First-principles data

When CH_ad on the CoAl(110) facet terminated by both Al and Co and already bearing CO at a surface density of 4.4 nm⁻² (in-plane cell area 0.91 nm²) is calculated with rev-vdW-DF2 (remark: this method missed its lab check on clean surfaces), the formation energy (against CH4(g) and H2(g)) is 1.11 eV and the change in adsorption energy from the clean surface (positive if weaker) is 0.24 eV.
When C on Si's site near the interface of nitrided SiO2 on the polar faces of 4H-SiC (2.7 Å into the amorphous SiO2 from interface 2, the C face, (000-1), of 4H-SiC against nitrided SiO2, at a site bonded to 4 O, Fermi level at the VBM of 4H-SiC, against graphite and Si) is calculated with HSE06 (remark: one site in one model; not checked against measurements), the formation energy (charge 0) is 6.70 eV.
We ran r2SCAN on a V_O filled by one H in amorphous In-Ta-O, In:Ta = 5:1 (mean over sites, E$_F$ = E$_{CBM}$, vs. ½O$_2$ and ½H$_2$) (remark: a learned potential made the glass; not checked against measurements; single trapped electrons weren't searched, and may be lower in hybrids) and found that its formation energy (charge +1) is 3.28 eV.
When an H interstitial defect near the Al$_2$SiO$_5$–GaN(0001) interface (2.8 Angstrom into the amorphous Al$_2$SiO$_5$ layer from interface 2, the N-face (000-1) GaN/Al$_2$SiO$_5$ interface, +1 state bonded to 1 O, -1 state bonded to 1 Al, Fermi level at the top of the GaN valence band, against H$_2$ molecules) is calculated with HISS (remark: one site in one model; not checked against measurements), the formation energy (charge 0) is 2.34 eV and the formation energy (charge -1) is 4.26 eV.
When Ga-site W near the a-Al$_2$O$_3$/a-InGa$_3$Zn$_2$O$_8$ interface (0.6 Å into the amorphous InGa3Zn2O8 from interface 1, at a site bonded to 4 O, Fermi level at the VBM of amorphous InGa3Zn2O8, against bcc W and α-Ga) is calculated with HSE06 (remark: one site in one model; includes a wider rearrangement of the stack; a hybrid's energy for a metal is a doubtful reference; not checked against measurements), the formation energy (charge +1) is -1.80 eV.
When SiH2CH3 adsorbed on Si-terminated MnP-type RhSi(011) (axes b < a < c) precovered with 12.6 Si per nm² (1.58 nm² cell) is calculated with r²SCAN+rVV10//rev-vdW-DF2 (remark: the same calculation in rev-vdW-DF2 missed its lab check on clean surfaces; the search may have missed a lower arrangement of the layer), the formation energy (against CH4(g), SiH4(g) and H2(g)) is -0.57 eV and the change in adsorption energy from the clean surface (positive if weaker) is 0.56 eV.
We ran r2SCAN on chlorine interstitial (Cl_i) in amorphous Ga-Zn oxide with Ga:Zn = 1:2 (site where the -1 charge state is a chloride anion, Cl coordinated to three Zn atoms at 2.35, 2.42 and 2.55 Å, E$_F$ at the conduction band edge, with respect to 1/2 Cl$_2$) (remark: a learned potential made the glass; not checked against measurements; one site in one model) and found that its formation energy (charge -1) is -1.86 eV.
When AlH(CH3) adsorbed on Al-terminated RuAl(100) precovered with 1.9 tmm per nm² (1.07 nm² cell, tmm: trimethylenemethane) is calculated with r²SCAN+rVV10//rev-vdW-DF2 (remark: the same calculation in rev-vdW-DF2 missed its lab check on clean surfaces), the formation energy (against Al(s) and CH4(g)) is 0.01 eV and the change in adsorption energy from the clean surface (positive if weaker) is -0.21 eV.
We ran r2SCAN on an O vacancy holding one H in amorphous In-La oxide (In:La = 5:1) (mean over sites, Fermi level at the conduction band minimum, against ½O2 and ½H2) (remark: a learned potential made the glass; not checked against measurements) and found that its formation energy (charge +1) is 3.04 eV.
We ran optB88-vdW//rev-vdW-DF2 on c-CH(O)CHCHCHCH/Ir(100) (remark: the same calculation in rev-vdW-DF2 missed its lab check) and found that its formation energy (against H2O(g), CH4(g) and H2(g)) is 4.02 eV.
When H_i near the interfaces of ZrO$_2$ with a SiO$_2$ interlayer on Si(001) (0.7 Å into the amorphous SiO2 from interface 1, the upper (001) face of Si against SiO2, bonded to 2 Si at charge +1, bonded to 1 Zr at charge -1, Fermi level at the VBM of Si, against H2 molecules) is calculated with HISS (remark: one site in one model; its depth differs with its charge; not checked against measurements), the formation energy (charge +1) is 0.32 eV and the formation energy (charge -1) is 0.89 eV.
When Cl interstitial in amorphous In-Ga-Zn-O (In:Ga:Zn = 3:1:1) (where at net charge -1 it sits as a chloride ion forming a 2.47 Å Cl–Ga bond plus 2.68 Å and 2.92 Å Cl–In bonds, electron chemical potential at the CBM, referred to (1/2)Cl$_2$) is calculated with r2SCAN (remark: a learned potential made the glass; not checked against measurements; one site in one model), the formation energy (charge -1) is -0.14 eV.
When CHOH adsorbed on a (111) rhodium surface already carrying 1.3 acetylacetonate groups per square nanometer (1.57 nm² cell, acac: acetylacetonate) is calculated with r²SCAN+rVV10//rev-vdW-DF2 (remark: the same calculation in rev-vdW-DF2 missed its lab check on clean surfaces; the slab's lower magnetic state isn't used), the formation energy (against CH4(g), H2O(g) and H2(g)) is 0.97 eV.
We ran r²SCAN+rVV10//rev-vdW-DF2 on CH$_3$CC_ad on the NiAl(110) facet terminated by both Al and Ni and already bearing Al(CH$_3$) at a surface density of 5.3 nm⁻² (in-plane cell area 0.94 nm²) (remark: the same calculation in rev-vdW-DF2 missed its lab check on clean surfaces) and found that its formation energy (against CH4(g) and H2(g)) is 3.97 eV and its change in adsorption energy from the clean surface (positive if weaker) is 0.17 eV.
We ran HSE06+D3(BJ) on a vacant O site near the amorphous SiO$_2$/monolayer MoS$_2$ interface (2-coordinate site (bonded to Si) in a-SiO$_2$, 6.1 Å away from interface 1, electron chemical potential at the single-layer MoS$_2$ VBM, O$_2$ molecules as reservoir) (remark: one site in one model; not checked against measurements) and found that its formation energy (charge +2) is 5.11 eV, its formation energy (charge +1) is 5.76 eV and its formation energy (charge 0) is 5.85 eV.
When Si on In's site near the interface of amorphous HfO2 on amorphous In3GaZn2O8 (0.4 Å into the amorphous In3GaZn2O8 from interface 2, at a site bonded to 6 O, Fermi level at the VBM of amorphous In3GaZn2O8, against Si and tetragonal In) is calculated with HISS (remark: one site in one model; includes a wider rearrangement of the stack; not converged with the cell's size; a hybrid's energy for a metal is a doubtful reference; not checked against measurements), the formation energy (charge +1) is -6.01 eV.
We ran HSE06 on interstitial hydrogen near the interface between Si$_3$N$_4$ and Si(111) (0.6 Å into amorphous Si$_3$N$_4$ from interface 1, bonded to 1 N at charge +1 and to 1 Si at charge -1, E$_F$ at the Si VBM, H$_2$ molecule reference) (remark: one site in one model; its rebonding leaves an atom further out short of a bond; not checked against measurements) and found that its formation energy (charge 0) is 1.20 eV.
When interstitial O near a-SiO$_2$ on a-InGaZnO$_4$, model 2 (depth 0.4 Å in a-SiO$_2$ from interface 2, 2 O bonds at charge +2, 1 Si + 2 Zn bonds at charge -2, Fermi level at the a-InGaZnO$_4$ valence-band maximum, referenced to O$_2$ molecules) is calculated with HISS (remark: one site in one model; the defect moves or rebonds away from this site; not converged with the cell's size; not checked against measurements), the formation energy (charge -2) is 5.71 eV.
When interstitial H near the interface of SiO2 on the polar faces of Al0.25Ga0.75N (0.0 Å into the amorphous SiO2 from interface 2, the N face, (000-1), of Al0.25Ga0.75N against SiO2, bonded to 1 O at charge +1, bonded to 1 N at charge -1, Fermi level at the VBM of Al0.25Ga0.75N, against H2 molecules) is calculated with r2SCAN (remark: one site in one model; its depth differs with its charge; not checked against measurements), the formation energy (charge +1) is -1.80 eV.
We ran HSE06 on interstitial H in amorphous Sn-Zn oxide (Sn:Zn = 1:2) (mean over 3 sites with 2 Sn + 1 Zn around the hydroxyl's O, Fermi level at the conduction band minimum, against ½H2) (remark: a learned potential made the glass; not checked against measurements) and found that its formation energy (charge +1) is -0.68 eV.
When Al(Me-amd)(CH3) adsorbed on Al/Cu-terminated θ-CuAl2(101) (Me-amd: N,N'-dimethylacetamidinate) is calculated with optB88-vdW//rev-vdW-DF2 (remark: the same calculation in rev-vdW-DF2 missed its lab check), the formation energy (against Al(s), CH4(g), NH3(g) and H2(g)) is 2.48 eV.
We ran r2SCAN on a germanium vacancy (V_Ge) in the vicinity of the Ge(001)-HfO$_2$ interface (interface 1 (upper (001) face of Ge, against HfO$_2$), 7.5 Å into the Ge, site coordinated by 4 Ge, E$_F$ at VBM of Ge, Ge reference) (remark: one site in one model; not converged with the cell's size; an unsure charge correction; not checked against measurements) and found that its formation energy (charge -4) is 4.20 eV.
When interstitial-type O defect near the interface of a monoclinic HfO$_2$(001) layer on non-crystalline SiO$_2$ (0.3 Å into the monoclinic HfO2 from interface 2, bonded to 2 O at charge +2, bonded to 2 Hf + 1 Si at charge -2, Fermi level at the VBM of monoclinic HfO2, against O2 molecules) is calculated with HSE06 (remark: one site in one model; not checked against measurements), the formation energy (charge +2) is -1.54 eV, the formation energy (charge 0) is 0.94 eV, the formation energy (charge -1) is 3.75 eV and the formation energy (charge -2) is 5.96 eV.
We ran HISS on interstitial H near the interface of Al2O3 on In-terminated InAs(001) (0.1 Å into the amorphous Al2O3 from interface 2, the lower cation-terminated (001) face of InAs against Al2O3, bonded to 1 O at charge +1, bonded to 1 O at charge -1, Fermi level at the VBM of InAs, against H2 molecules) (remark: one site in one model; includes a wider rearrangement of the stack; the H stays a proton, with its electrons on the stack's own atoms; an unsure charge correction; not checked against measurements) and found that its formation energy (charge -1) is 0.49 eV.
We ran r2SCAN on Cl on O's site in amorphous In-Ga oxide (In:Ga = 3:1) (at an O site originally bonded to In at 2.15 Å, In at 2.16 Å, In at 2.17 Å, In at 2.21 Å, Fermi level at the conduction band minimum, against ½Cl2 and ½O2) (remark: a learned potential made the glass; not checked against measurements; one site in one model; includes a lasting rearrangement of the glass) and found that its formation energy (charge +1) is 1.72 eV.
We ran HSE06 on interstitial H in the near-interface region of a pseudomorphic In$_{0.5}$Ga$_{0.5}$As/InP(001) heterostructure (1.1 Å into the InP from interface 1, bonded to 1 P at charge +1, bonded to 2 In at charge -1, Fermi level at the VBM of In0.5Ga0.5As, against H2 molecules) (remark: one site in one model; not checked against measurements) and found that its formation energy (charge 0) is 1.66 eV and its formation energy (charge -1) is 2.16 eV.
We ran HSE06 on a silicon vacancy (V_Si) in the vicinity of the Si(001)-HfO$_2$ interface (8.5 Å into the Si from interface 2, the lower (001) face of Si against HfO2, at a site bonded to 4 Si, Fermi level at the VBM of Si, against Si) (remark: one site in one model; a nearby site is lower; a lower state of another sort isn't counted; not checked against measurements) and found that its formation energy (charge +2) is 4.09 eV, its formation energy (charge +1) is 3.86 eV and its formation energy (charge -2) is 5.83 eV.
When SiHI2 adsorbed on Si-terminated C54-TiSi2(111) precovered with 8.8 Si per nm² (1.36 nm² cell) is calculated with RPBE//rev-vdW-DF2 (remark: the same calculation in rev-vdW-DF2 missed its lab check on clean surfaces), the formation energy (against HI(g), SiH4(g) and H2(g)) is -1.39 eV and the change in adsorption energy from the clean surface (positive if weaker) is 0.08 eV.
When CHOH adsorbed on Mo(321) precovered with 1.2 PhEt per nm² (1.67 nm² cell, PhEt: ethylbenzene) is calculated with optB88-vdW//rev-vdW-DF2 (remark: the same calculation in rev-vdW-DF2 missed its lab check on clean surfaces), the formation energy (against CH4(g), H2O(g) and H2(g)) is 0.86 eV.
When Zr(cyclo[CCHCHCHCH])CpCl2 adsorbed on Si-terminated ZrSi2(021) (axes c < a < b) is calculated with rev-vdW-DF2 (remark: this method missed its lab check), the formation energy (against Zr(s), CH4(g), HCl(g) and H2(g)) is 5.06 eV.
We ran HSE06 on interstitial-type H defect near the interface of a monoclinic ZrO$_2$(001) layer on non-crystalline SiO$_2$ (0.1 Å into the amorphous SiO2 from interface 1, bonded to 1 O at charge +1, bonded to 1 Si + 1 Zr at charge -1, Fermi level at the VBM of monoclinic ZrO2, against H2 molecules) (remark: one site in one model; not checked against measurements) and found that its formation energy (charge +1) is -3.67 eV and its formation energy (charge -1) is 5.26 eV.
When EtCp adsorbed on Al-terminated Ni2Al3(10-11) is calculated with rev-vdW-DF2 (remark: this method missed its lab check), the formation energy (against CH4(g) and H2(g)) is 5.29 eV.